At the the Bethe-Salpeter equation for an X-ray absorption spectrum (on r2SCAN's bands) level, CuBe2GaSe4 (space group No. 82) (element: Be, site: Be2) (remark: at one of Be's 2 sites) shows a X-ray absorption cross section at the first maximum of the beryllium K edge from the Bethe–Salpeter equation of 7.80 Mb.